{"formula": "Nd₃CoGaS₇", "sg": "No. 173", "xc": "r2SCAN shifted to the HSE06 gap", "n(E ⊥ c) at 589 nm": 2.64, "n (E ∥ c, λ = 589 nm)": 2.94}
{"formula": "Cs₂N₂S", "sg": "No. 15", "xc": "r2SCAN+rVV10", "enthalpy of formation [eV/atom]": -0.80}
{"formula": "LaRhPdSbAs", "sg": "No. 129", "xc": "r2SCAN meta-GGA", "remark": "metallic, and in good metals electrons carry most of the heat", "Pugh's ductility index (B/G)": 2.87, "longitudinal wave velocity [km s⁻¹]": 4.50, "transverse wave speed c_T [km s⁻¹]": 2.19, "average sound speed v_avg [km s⁻¹]": 2.46, "Debye temperature T_D [K]": 267, "κ_ph,min [W m⁻¹ K⁻¹]": 0.66}
{"formula": "Hf₃FeRh₂", "sg": "No. 123", "xc": "r2SCAN meta-GGA", "G-modulus [GPa]": 55.3, "modulus of elasticity [GPa]": 150, "ν": 0.36, "volumetric mass density [g cm⁻³]": 13.2, "modulus of hydrostatic compression [GPa]": 173, "A_U": 0.20}
{"formula": "SnSb₃", "sg": "No. 166", "xc": "r2SCAN+rVV10", "volume [Å³/atom]": 29.9}
{"formula": "LaNiIrAs2", "sg": "P4/nmm", "xc": "r2SCAN meta-GGA", "n(Ir 5d) per atom summed over filled states": 7.9, "band center ε_5d − E_F of occupied Ir states [eV]": -3.28, "n(As 4s) per atom summed over filled states": 1.5, "band center ε_4s − E_F of occupied As states [eV]": -11.86, "n(As 4p) per atom summed over filled states": 3.5, "band center ε_4p − E_F of occupied As states [eV]": -4.29}
{"formula": "NaFe₂Mo₃O₁₂", "sg": "No. 2", "xc": "HSE06 hybrid DFT", "computed VBM–CBM gap [eV]": 1.15}
{"formula": "Ca₃Pd₇Ga₂", "sg": "No. 166", "xc": "r2SCAN meta-GGA", "mean Bader basin volume V_Bader of Ca [Å^3]": 14.1, "mean Bader basin volume V_Bader of Pd [Å^3]": 21.6, "mean Bader basin volume V_Bader of Ga [Å^3]": 13.8}
{"formula": "La₄Co₃O₁₀", "sg": "No. 14", "xc": "HSE06 hybrid DFT", "computed energy gap for one spin direction [eV]": 2.75}
{"formula": "Y₆InP₂Se₃", "sg": "No. 12", "xc": "r2SCAN meta-GGA", "volume [Å³/atom]": 24.7}
{"formula": "C₁₇H₁₄N₂O", "sg": "No. 2", "xc": "r2SCAN+rVV10", "computed VBM–CBM gap [eV]": 3.39}
{"formula": "Gd2US5", "sg": "Pnma", "xc": "HSE06 hybrid DFT", "computed VBM–CBM gap [eV]": 1.61}
{"formula": "Ca₂AcPaSb₄", "sg": "No. 10", "xc": "r2SCAN+rVV10", "volume [Å³/atom]": 33.2}
{"formula": "Ba₂ScUO₆", "sg": "No. 225", "xc": "r2SCAN+U", "effective mass of electrons [m_0]": 3.10}
{"formula": "Pd8BiP2", "sg": "C2/m", "xc": "r2SCAN meta-GGA", "reflectance at 450 nm [%]": 45, "reflectance at 550 nm [%]": 53, "reflectance at 633 nm [%]": 53, "reflectance at 650 nm [%]": 54}
{"formula": "CeMgTcN₃", "sg": "No. 11", "xc": "r2SCAN meta-GGA", "energy above hull (E_hull) [meV atom⁻¹]": 73, "cohesive energy [eV/atom]": 5.35, "volumetric mass density [g cm⁻³]": 6.96}